Calculated properties

Task: estimate the r2SCAN+SOC result for Au3In2Ni4 in C2/m, no. 12 ((001) plane strained biaxially by +1%).
Answer: calculated energy gap 0.00 eV

Q: What does r2SCAN give for AuCs2H5 in I4mm, no. 107?
A: The V/N is 23.2 Å3/atom.

Q: What does HSE06 give for Ni2Co4Al3 in P-3m1?
A: The formation enthalpy is -0.29 eV per atom.

Q: What does r2SCAN give for HgSbZn in P6_3mc, no. 186 (constrained to the ZnAuSb lattice) (remark: doubtful)?
A: The DOS within ~0.2 eV of EF is 0.300 states/eV per atom.

Task: estimate the r2SCAN result for Mn3P in I-4, no. 82.
Answer: net magnetization 2.35 μB per atom

Task: estimate the PBEsol result for AlCoIrMn in P4_2/mmc, no. 131.
Answer: V/N 12.4 Å3/atom

Q: What does HSE06 give for Mg4Sn3S7 in Imm2 (at 1 GPa)?
A: The calculated minimum vertical band gap is 1.077 eV.

Task: estimate the r2SCAN result for B5NPAs3 in Imm2.
Answer: directional harmonic mean hole mass ⟨1/mh*⟩⁻¹ 0.269 mₑ